r2SCAN+SOC gives W₂GaC [R3m, rhombohedral] (on the lattice of Nb2GaC) an electronic density of states near the Fermi level (within about 0.2 eV) of 0.673 states/eV per atom and an average vF of 4.283 10⁵ m/s.
MVS predicts that LuPd₅Al₂ [I4/mmm, tetragonal] (on the lattice of NpPd5Al2) has an electronic density of states near the Fermi level (within about 0.2 eV) of 0.275 states/eV per atom.
r2SCAN+SOC gives Hf4PbC2Se [P-6m2] an electronic density of states near the Fermi level (within about 0.2 eV) of 0.277 states/eV per atom.
r²SCAN predicts that CeCu2Si2 [I4/mmm] (at 12 GPa) (remark: doubtful) has an electronic density of states near the Fermi level (within about 0.2 eV) of 0.740 states/eV per atom.
LDA gives SnPt₂S₂Se₄ [P3m1, trigonal] (-0.75% uniaxial strain along [0001]) an electronic density of states near the Fermi level (within about 0.2 eV) of 0.119 states/eV per atom.
r²SCAN predicts that Y₄HfRh₅ [P4/mmm, tetragonal] (+1.5% uniaxial strain along [001], other dimensions held) has an electronic density of states near the Fermi level (within about 0.2 eV) of 0.460 states/eV per atom and a uniaxial stress σ (positive in tension) of 3.202 GPa.
PBEsol predicts that bismuth oxytelluride [I4/mmm, tetragonal] (+3% shear strain between [100] and [001]) has an electronic density of states near the Fermi level (within about 0.2 eV) of 0.057 states/eV per atom, an E_strained − E_unstrained of 1.810 meV per atom and a shear stress component of 0.967 GPa.
r²SCAN predicts that In4NAsBi2 [P3m1] (on the lattice of In4NAsSb2) has an electronic density of states near the Fermi level (within about 0.2 eV) of 0.249 states/eV per atom.